Calculated properties

bare RuO2(110), ordered monolayer of the amine C12H27N (R-NH2 → RNH2*, R = dodecyl), 5.1 molecules per nm², 2 per cell by optB88-vdW on rev-vdW-DF2 geometries (remark: this kind of calculation missed its lab check; r2SCAN+rVV10's magnetism here may be an artefact; such changes were mostly too negative; noisy by about 0.05 eV; not every molecule is bonded to the surface; without spin, though the layer may be magnetic) => work function change upon coating -1.47 eV
tetragonal molybdenum disilicide [No. 139], iron atom occupying a molybdenum lattice site by RPBE on r²SCAN geometries (remark: not checked against measurements; may not be converged with the cell's size) => dissolution energy of Fe with elemental bulk Fe and Mo as reference states 1.35 eV
gaseous B(CF3)Cl2, name: dichloro(trifluoromethyl)borane by G0W0@ωB97X-D3(BJ)//ωB97X-D3(BJ) (remark: not checked against measurements) => binding energy of occupied level 18 counted down from the HOMO, degenerate levels counted once 40.8 eV
bare amorphous InGaZnO4, one impact of a neutral 15 eV Ar atom, incident along the normal, on a line that passes 0.86 Å from O 2.0 Å below the top and 1.02 Å from Zn 2.0 Å below the top, slab at 0 K by r²SCAN molecular dynamics (remark: the total energy wasn't well conserved; one trajectory, not a mean; a learned potential made the glass) => maximum recoil energy Er,max of O slab atoms 2.23 eV, maximum recoil energy Er,max of In slab atoms 1.12 eV, maximum recoil energy Er,max of Ga slab atoms 1.16 eV, maximum recoil energy Er,max of Zn slab atoms 4.78 eV